Computed values

formula  system  theory  remark  result
amorphous HfO2 with 6.7 OH per nm²  reaction O-H* + MoCl5 → O-MoCl4* + HCl at a full inhibitor layer of trimethoxy(propyl)silane (bound by Si(nPr)(OMe)3 + H* → SiC5H13O2* + CH4O; 2.5 per nm²), 1.19 nm² cell  rev-vdW-DF2//r2SCAN+rVV10  not checked against measurements; one patch of a glass that a learned potential made; other bonds change too  overall reaction energy, separated reactants to separated products 1.50 eV
alpha-cristobalite SiO2(101) with a surface Cl concentration of 4.9 atoms nm⁻²  reaction Cl* + RuO4 → RuO4Cl* (bound by one of its O in the place of that Cl), 1.63 nm² cell  ωB97M-V//r2SCAN+rVV10  not checked against measurements; its electronic state is in doubt  reaction energy to the adsorbed products, relative to the separated reactants 0.39 eV